- Ta₃C₂ (R3̄m), Sc_Ta (6-fold site), 1 out of 21: r2SCAN mean density of states in a window of roughly ±0.4 eV centred on E_F 0.286 states/eV per atom